Calculated properties

## h-BN, vacancy–hydrogen defect pair (Vac(N)–Hᵢ), at the measured lattice, charge -1, spin 1/2, about Cs symmetry, nucleus: B with 2 N at 1.48 to 1.58 Å and 1 B at 1.86 Å, with the most spin, mean of 2 alike
r2SCAN on HSE06 geometries results
remark: in a test radical the isotropic part was over 25% off the all-electron value
isotropic hyperfine parameter a for ¹¹B: 36.8 MHz
¹¹B anisotropic hyperfine constant b (A∥ = a + 2b): 21.3 MHz

## 4H-CSi [P6₃mc], boron–oxygen defect pair (B(C)–Oᵢ), 4H polytype, charge 0, spin 1/2, on the hexagonal site of C, about Cs symmetry, nucleus: B with 1 O at 1.40 Å and 3 Si at 1.89 to 2.09 Å, part of the defect and with the most spin
PBEsol on HSE06 geometries results
remark: this charge is never the stable one
isotropic hyperfine parameter a for ¹¹B: 22.8 MHz
¹¹B anisotropic hyperfine constant b (A∥ = a + 2b): 27.1 MHz
boron-11 quadrupole coupling constant (QCC): -2.36 MHz
site spin magnetisation (Voronoi-cell integration): 0.393 electrons

## monoclinic HfO2 [P21/c], interstitial B, charge +2, spin 1/2, about C1 symmetry, nucleus: B with 3 O at 1.44 to 1.48 Å and 3 Hf at 2.60 to 2.71 Å, part of the defect and with the most spin
r2SCAN on HSE06 geometries results
remark: this charge is never the stable one; in a test radical the isotropic part was over 25% off the all-electron value
isotropic hyperfine parameter a for ¹¹B: 320 MHz
¹¹B anisotropic hyperfine constant b (A∥ = a + 2b): 30.3 MHz

## diamond cubic Si [Fd-3m], B on Si's site next to interstitial Cr, charge +1, spin 2, about Cs symmetry, nucleus: B with 4 Si at 2.09 to 2.19 Å and 1 Cr at 2.23 Å, part of the defect, 2.23 Å from the atom with the most spin
HSE06 results
remark: in a test radical the isotropic part was over 25% off the all-electron value
isotropic hyperfine parameter a for ¹¹B: -9.59 MHz
¹¹B anisotropic hyperfine constant b (A∥ = a + 2b): -1.53 MHz

## low quartz (O₂Si), boron–germanium defect pair (B(Si)–Ge(Si)), charge +1, spin 1, about C1 symmetry, nucleus: B with 4 O at 1.41 to 1.46 Å, part of the defect, 1.46 Å from the atom with the most spin
DD-PBE0 on HSE06 geometries results
remark: HSE06, which gave the structure, may spread the hole too far
isotropic hyperfine parameter a for ¹¹B: -22.4 MHz
¹¹B anisotropic hyperfine constant b (A∥ = a + 2b): 1.24 MHz
boron-11 quadrupole coupling constant (QCC): -0.87 MHz
site spin magnetisation (Voronoi-cell integration): -0.044 electrons

## wurtzite GaN [P63mc], B on Ga's site next to a vacancy of Ga, charge -2, spin 1/2, about C1 symmetry, nucleus: B with 4 N at 1.60 to 1.66 Å, part of the defect, 1.6 Å from the atom with the most spin
DD-PBE0 on HSE06 geometries results
isotropic hyperfine parameter a for ¹¹B: -21.5 MHz
¹¹B anisotropic hyperfine constant b (A∥ = a + 2b): 2.81 MHz
boron-11 quadrupole coupling constant (QCC): -0.28 MHz
site spin magnetisation (Voronoi-cell integration): -0.011 electrons